{"formula": "GaCd7Mg", "sg": "Fmm2", "xc": "HSE06", "density of states within about 0.4 eV of the Fermi energy [states/eV per atom]": 0.315, "ΔE_mix vs. I4/mmm MgCd8 and I4/mmm MgGa8 [meV per atom]": 12.55}
{"formula": "Ni2ZrSb", "sg": "P63/mmc", "case": "Pd_{Ni}, 1 in 16", "xc": "r2SCAN", "density of states within about 0.4 eV of the Fermi energy [states/eV per atom]": 0.589}
{"formula": "Pt3RuSr2Ge4", "sg": "P-4m2", "xc": "HSE06", "density of states within about 0.4 eV of the Fermi energy [states/eV per atom]": 0.329}
{"formula": "AgPd5", "sg": "P4/mmm", "case": "V_{Pd}^{0} (site 2 of 3), 54-atom cell", "xc": "r²SCAN+D3(BJ)", "density of states within about 0.4 eV of the Fermi energy [states/eV per atom]": 1.379}
{"formula": "Al2CuO4", "sg": "I41/amd", "xc": "r2SCAN", "density of states within about 0.4 eV of the Fermi energy [states/eV per atom]": 0.425, "near-EF spin polarization [%]": -96.70, "highest spin moment of any atom [μB]": 0.668}
{"formula": "ordered In0.75Ga0.25Bi", "sg": "P-43m", "case": "Ge_{Ga}, 1 in 4", "xc": "SG4", "density of states within about 0.4 eV of the Fermi energy [states/eV per atom]": 0.474}
{"formula": "ZrNb4VIr2", "sg": "P-4m2", "xc": "AM05", "density of states within about 0.4 eV of the Fermi energy [states/eV per atom]": 0.800}
{"formula": "ordered CdSn0.5Ge0.5As2", "sg": "P-42m", "xc": "vdW-DF3-opt1", "density of states within about 0.4 eV of the Fermi energy [states/eV per atom]": 0.218}
{"formula": "MnMg15", "sg": "P-6m2", "case": "V_{Mg}^{0} (site 5 of 5), 48-atom cell", "xc": "r2SCAN", "density of states within about 0.4 eV of the Fermi energy [states/eV per atom]": 0.379, "near-EF spin polarization [%]": -14.07, "highest spin moment of any atom [μB]": 4.124}
{"formula": "Hf3Si2", "sg": "P4/mbm", "case": "Ru_{Hf} (4-fold site), 1 in 24", "xc": "PBEsol", "density of states within about 0.4 eV of the Fermi energy [states/eV per atom]": 0.629}
{"formula": "NiCo5Ir", "sg": "Cm", "xc": "r2SCAN", "density of states within about 0.4 eV of the Fermi energy [states/eV per atom]": 0.938, "near-EF spin polarization [%]": -62.03, "highest spin moment of any atom [μB]": 1.950}
{"formula": "BiPtHf6", "sg": "Pm-3", "xc": "PBEsol", "density of states within about 0.4 eV of the Fermi energy [states/eV per atom]": 0.845}
{"formula": "Cr5Te4Se4", "sg": "C2/m", "case": "I substituting for Te, 1 in 8", "xc": "mBEEF", "density of states within about 0.4 eV of the Fermi energy [states/eV per atom]": 0.228, "near-EF spin polarization [%]": 66.12, "total magnetic moment per cell [μB]": 29.27, "highest spin moment of any atom [μB]": 3.272}
{"formula": "HgIn4SeTe2", "sg": "P2/m", "case": "Ga_{Hg}, 1 in 4", "xc": "HSE06", "density of states within about 0.4 eV of the Fermi energy [states/eV per atom]": 0.301}
{"formula": "Au5Pd5Mg2", "sg": "C2/m", "xc": "SCAN+rVV10", "density of states within about 0.4 eV of the Fermi energy [states/eV per atom]": 0.388}
{"formula": "IrHf6Sb2", "sg": "P31m", "case": "Bi_{Sb}, 1 in 6", "xc": "HSE06", "density of states within about 0.4 eV of the Fermi energy [states/eV per atom]": 0.441}
{"formula": "TaPt4", "sg": "C2/m", "xc": "LDA", "density of states within about 0.4 eV of the Fermi energy [states/eV per atom]": 0.984}
{"formula": "hexagonal VB2", "case": "Ta_{V}, 1 in 8", "xc": "r²SCAN+SOC", "density of states within about 0.4 eV of the Fermi energy [states/eV per atom]": 0.378}
{"formula": "Ti8C4N", "sg": "R-3m", "case": "W_{Ti} (4-fold site), 1 in 16", "xc": "PBEsol", "density of states within about 0.4 eV of the Fermi energy [states/eV per atom]": 0.463}
{"formula": "Co2AuTe4", "sg": "I41/amd", "xc": "vdW-DF3-opt1", "density of states within about 0.4 eV of the Fermi energy [states/eV per atom]": 0.436}
{"formula": "ordered Ba0.75Ca0.25", "sg": "C2/m", "case": "Ca_{Ba}^{0} (site 1 of 3), 32-atom cell", "xc": "HSE03", "density of states within about 0.4 eV of the Fermi energy [states/eV per atom]": 1.498}
{"formula": "Ta2Nb10Sn3As", "sg": "Pmmm", "xc": "PBEsol", "density of states within about 0.4 eV of the Fermi energy [states/eV per atom]": 0.993}
{"formula": "β′-Mg9Si5", "case": "Cu_{Mg} (11-fold site), 1 in 18", "xc": "PBEsol", "density of states within about 0.4 eV of the Fermi energy [states/eV per atom]": 0.195}
{"formula": "Y2Cu4SnGe3", "sg": "C222", "case": "Li substituting for Cu (site 3 of 3), 1 in 12", "xc": "PBEsol", "density of states within about 0.4 eV of the Fermi energy [states/eV per atom]": 0.328}
{"formula": "Pt8Ti", "sg": "I4/mmm", "xc": "MN15-L", "density of states within about 0.4 eV of the Fermi energy [states/eV per atom]": 0.779}
{"formula": "Sn2Mg", "sg": "R32", "xc": "HSE06", "remark": "doubtful", "density of states within about 0.4 eV of the Fermi energy [states/eV per atom]": 0.380}
{"formula": "CoTi6Se2", "sg": "P31m", "xc": "r²SCAN+rVV10", "density of states within about 0.4 eV of the Fermi energy [states/eV per atom]": 0.709}
{"formula": "NiPdPt2Fe6", "sg": "P4mm", "case": "Ga_{Pt} (site 2 of 2), 12.5% Ga", "xc": "r²SCAN+rVV10", "density of states within about 0.4 eV of the Fermi energy [states/eV per atom]": 0.661, "near-EF spin polarization [%]": -57.75, "total magnetic moment per cell [μB]": 78.37, "highest spin moment of any atom [μB]": 3.197}
{"formula": "Co5MoTi6", "sg": "Immm", "case": "Hf_{Ti} (8-fold site), 1 in 12", "xc": "r2SCAN", "density of states within about 0.4 eV of the Fermi energy [states/eV per atom]": 0.553, "near-EF spin polarization [%]": 54.40, "total magnetic moment per cell [μB]": 6.149, "highest spin moment of any atom [μB]": 1.242}
{"formula": "SnLaMg", "sg": "P31m", "case": "V_{Sn}^{0} (next to 3 La and 6 Mg), 27-atom cell", "xc": "r2SCAN", "density of states within about 0.4 eV of the Fermi energy [states/eV per atom]": 0.710}
{"formula": "CrNb2", "sg": "I4/mmm", "case": "B_{i}^{0}, 27-atom cell", "xc": "r2SCAN", "density of states within about 0.4 eV of the Fermi energy [states/eV per atom]": 0.919}
{"formula": "Pt7VGe2", "sg": "I4/mmm", "case": "Hf_{V}, 1 in 5", "xc": "PBEsol", "density of states within about 0.4 eV of the Fermi energy [states/eV per atom]": 0.544, "near-EF spin polarization [%]": 22.31, "total magnetic moment per cell [μB]": 4.559, "highest spin moment of any atom [μB]": 1.014}